In2PdTi3 in No. 123 was studied in DFT-r2SCAN, where its electric field gradient (EFG) Vzz at palladium nuclei equals -5.85 ×10²¹ V/m², its Pd quadrupolar asymmetry parameter ηQ equals 0.00, its magnitude of CQ(Pd) equals 93.4 MHz, its Pd NQR frequency ν_NQR (highest line) equals 28.0 MHz, its electric field gradient (EFG) Vzz at indium nuclei equals -13.1 ×10²¹ V/m² and its In quadrupolar asymmetry parameter ηQ equals 0.00.

Within DFT-r2SCAN, Ba5GaO11Ru2 in No. 62 is found to have an electric field gradient (EFG) Vzz at gallium nuclei of -5.08 ×10²¹ V/m², a Ga quadrupolar asymmetry parameter ηQ of 0.79, a magnitude of CQ(Ga) of 21.0 MHz and a Ga NQR frequency ν_NQR (highest line) of 11.6 MHz.

La3MgPt in No. 12 was studied in DFT-r2SCAN, where its electric field gradient (EFG) Vzz at magnesium nuclei equals -0.36 ×10²¹ V/m², its Mg quadrupolar asymmetry parameter ηQ equals 0.30, its magnitude of CQ(Mg) equals 1.71 MHz and its Mg NQR frequency ν_NQR (highest line) equals 0.506 MHz.

Within DFT-r2SCAN, NiIr2Zn in C2/m is found to have an electric field gradient (EFG) Vzz at nickel nuclei of -1.39 ×10²¹ V/m², a Ni quadrupolar asymmetry parameter ηQ of 0.58, a magnitude of CQ(Ni) of 5.43 MHz, a Ni NQR frequency ν_NQR (highest line) of 2.86 MHz, an electric field gradient (EFG) Vzz at zinc nuclei of -5.67 ×10²¹ V/m² and a Zn quadrupolar asymmetry parameter ηQ of 0.30.

NbPd6Ga in P4/mmm was studied in DFT-r2SCAN, where its electric field gradient (EFG) Vzz at niobium nuclei equals 1.53 ×10²¹ V/m², its Nb quadrupolar asymmetry parameter ηQ equals 0.00, its magnitude of CQ(Nb) equals 11.8 MHz, its Nb NQR frequency ν_NQR (highest line) equals 1.97 MHz, its electric field gradient (EFG) Vzz at gallium nuclei equals 0.28 ×10²¹ V/m² and its Ga quadrupolar asymmetry parameter ηQ equals 0.00.

CrF6FeTl2 in No. 139 was studied in r2SCAN+U, where its electric field gradient (EFG) Vzz at thallium nuclei equals 1.90 ×10²¹ V/m², its Tl quadrupolar asymmetry parameter ηQ equals 0.00, its electric field gradient (EFG) Vzz at iron nuclei equals 14.7 ×10²¹ V/m², its Fe quadrupolar asymmetry parameter ηQ equals 0.00, its electric field gradient (EFG) Vzz at chromium nuclei equals -3.62 ×10²¹ V/m² and its Cr quadrupolar asymmetry parameter ηQ equals 0.00.

Ag2Cl6KLa in No. 146 was studied in r2SCAN+rVV10, where its electric field gradient (EFG) Vzz at potassium nuclei equals 0.88 ×10²¹ V/m², its K quadrupolar asymmetry parameter ηQ equals 0.00, its magnitude of CQ(K) equals 1.28 MHz, its K NQR frequency ν_NQR (highest line) equals 0.641 MHz, its electric field gradient (EFG) Vzz at lanthanum nuclei equals 2.02 ×10²¹ V/m² and its La quadrupolar asymmetry parameter ηQ equals 0.00.

Within DFT-r2SCAN, AgAl2SrZn in No. 44 is found to have an electric field gradient (EFG) Vzz at zinc nuclei of 1.88 ×10²¹ V/m², a Zn quadrupolar asymmetry parameter ηQ of 0.11, a magnitude of CQ(Zn) of 5.55 MHz and a Zn NQR frequency ν_NQR (highest line) of 1.66 MHz.

Within DFT-r2SCAN, ClO8PaS2 in No. 164 is found to have an electric field gradient (EFG) Vzz at chlorine nuclei of 15.1 ×10²¹ V/m², a Cl quadrupolar asymmetry parameter ηQ of 0.00, a magnitude of CQ(Cl) of 29.8 MHz and a Cl NQR frequency ν_NQR (highest line) of 14.9 MHz.

Within r2SCAN+rVV10, RbLiNbCl6 in P-31c is found to have an electric field gradient (EFG) Vzz at rubidium nuclei of -2.41 ×10²¹ V/m², a Rb quadrupolar asymmetry parameter ηQ of 0.00, a magnitude of CQ(Rb) of 7.79 MHz, a Rb NQR frequency ν_NQR (highest line) of 3.89 MHz, an electric field gradient (EFG) Vzz at lithium nuclei of 0.00 ×10²¹ V/m² and an electric field gradient (EFG) Vzz at niobium nuclei of -16.4 ×10²¹ V/m².

InMn2Pd8 in No. 12 was studied in DFT-r2SCAN, where its electric field gradient (EFG) Vzz at manganese nuclei equals -1.17 ×10²¹ V/m², its Mn quadrupolar asymmetry parameter ηQ equals 0.11, its magnitude of CQ(Mn) equals 9.35 MHz, its Mn NQR frequency ν_NQR (highest line) equals 2.80 MHz, its electric field gradient (EFG) Vzz at indium nuclei equals -3.23 ×10²¹ V/m² and its In quadrupolar asymmetry parameter ηQ equals 0.62.

Within DFT-r2SCAN, Mg2GaAl in C2/m is found to have an electric field gradient (EFG) Vzz at gallium nuclei of -3.14 ×10²¹ V/m², a Ga quadrupolar asymmetry parameter ηQ of 0.38, a magnitude of CQ(Ga) of 13.0 MHz, a Ga NQR frequency ν_NQR (highest line) of 6.64 MHz, an electric field gradient (EFG) Vzz at aluminum nuclei of -0.46 ×10²¹ V/m² and an Al quadrupolar asymmetry parameter ηQ of 0.14.

Within DFT-r2SCAN, Y2ScInN in P4/mmm is found to have an electric field gradient (EFG) Vzz at indium nuclei of -4.64 ×10²¹ V/m², an In quadrupolar asymmetry parameter ηQ of 0.00, a magnitude of CQ(In) of 86.5 MHz, an In NQR frequency ν_NQR (highest line) of 14.4 MHz, an electric field gradient (EFG) Vzz at nitrogen nuclei of 0.29 ×10²¹ V/m² and a N quadrupolar asymmetry parameter ηQ of 0.00.

Within DFT-r2SCAN, As2Cu4Sr in No. 166 is found to have an electric field gradient (EFG) Vzz at strontium nuclei of -2.55 ×10²¹ V/m², a Sr quadrupolar asymmetry parameter ηQ of 0.00, a magnitude of CQ(Sr) of 18.8 MHz, a Sr NQR frequency ν_NQR (highest line) of 3.13 MHz, an electric field gradient (EFG) Vzz at arsenic nuclei of 0.10 ×10²¹ V/m² and an As quadrupolar asymmetry parameter ηQ of 0.00.

NbNpO6Tl in No. 163 was studied in r2SCAN+U, where its electric field gradient (EFG) Vzz at thallium nuclei equals -6.53 ×10²¹ V/m², its Tl quadrupolar asymmetry parameter ηQ equals 0.00, its electric field gradient (EFG) Vzz at niobium nuclei equals 1.45 ×10²¹ V/m², its Nb quadrupolar asymmetry parameter ηQ equals 0.00, its magnitude of CQ(Nb) equals 11.2 MHz and its Nb NQR frequency ν_NQR (highest line) equals 1.87 MHz.

Ga4PdY2Zn3 in No. 115 was studied in DFT-r2SCAN, where its electric field gradient (EFG) Vzz at yttrium nuclei equals 3.09 ×10²¹ V/m², its Y quadrupolar asymmetry parameter ηQ equals 0.29, its electric field gradient (EFG) Vzz at palladium nuclei equals -2.56 ×10²¹ V/m², its Pd quadrupolar asymmetry parameter ηQ equals 0.00, its magnitude of CQ(Pd) equals 40.8 MHz and its Pd NQR frequency ν_NQR (highest line) equals 12.2 MHz.

Within DFT-r2SCAN, CoPtSi4 in No. 123 is found to have an electric field gradient (EFG) Vzz at cobalt nuclei of -2.59 ×10²¹ V/m², a Co quadrupolar asymmetry parameter ηQ of 0.00, a magnitude of CQ(Co) of 26.3 MHz, a Co NQR frequency ν_NQR (highest line) of 5.64 MHz, an electric field gradient (EFG) Vzz at silicon nuclei of 1.85 ×10²¹ V/m² and a Si quadrupolar asymmetry parameter ηQ of 0.94.

Within r2SCAN+U, FMn2O3 in No. 74 is found to have an electric field gradient (EFG) Vzz at fluorine nuclei of 11.7 ×10²¹ V/m² and a F quadrupolar asymmetry parameter ηQ of 0.65.

Within DFT-r2SCAN, Ag3YZn8 in No. 156 is found to have an electric field gradient (EFG) Vzz at yttrium nuclei of -2.90 ×10²¹ V/m² and an Y quadrupolar asymmetry parameter ηQ of 0.00.

CCe2Re2Si2 in No. 12 was studied in DFT-r2SCAN, where its electric field gradient (EFG) Vzz at carbon nuclei equals -3.64 ×10²¹ V/m² and its C quadrupolar asymmetry parameter ηQ equals 0.39.

CuNi2SbO6 in P1 was studied in r2SCAN+U, where its electric field gradient (EFG) Vzz at copper nuclei equals -21.9 ×10²¹ V/m², its Cu quadrupolar asymmetry parameter ηQ equals 0.08, its magnitude of CQ(Cu) equals 116 MHz, its Cu NQR frequency ν_NQR (highest line) equals 58.3 MHz, its electric field gradient (EFG) Vzz at antimony nuclei equals -3.19 ×10²¹ V/m² and its Sb quadrupolar asymmetry parameter ηQ equals 0.77.

Ag2EuS4Si in No. 23 was studied in DFT-r2SCAN, where its electric field gradient (EFG) Vzz at silicon nuclei equals 0.68 ×10²¹ V/m², its Si quadrupolar asymmetry parameter ηQ equals 0.07, its electric field gradient (EFG) Vzz at sulfur nuclei equals 9.03 ×10²¹ V/m², its S quadrupolar asymmetry parameter ηQ equals 0.69, its magnitude of CQ(S) equals 15.2 MHz and its S NQR frequency ν_NQR (highest line) equals 8.16 MHz.

CuYZr in No. 63 was studied in DFT-r2SCAN, where its electric field gradient (EFG) Vzz at yttrium nuclei equals 3.17 ×10²¹ V/m², its Y quadrupolar asymmetry parameter ηQ equals 0.81, its electric field gradient (EFG) Vzz at zirconium nuclei equals 7.16 ×10²¹ V/m², its Zr quadrupolar asymmetry parameter ηQ equals 0.74, its magnitude of CQ(Zr) equals 30.5 MHz and its Zr NQR frequency ν_NQR (highest line) equals 8.41 MHz.

Within DFT-r2SCAN, CuNi2W in No. 123 is found to have an electric field gradient (EFG) Vzz at copper nuclei of 1.80 ×10²¹ V/m², a Cu quadrupolar asymmetry parameter ηQ of 0.00, a magnitude of CQ(Cu) of 9.58 MHz and a Cu NQR frequency ν_NQR (highest line) of 4.79 MHz.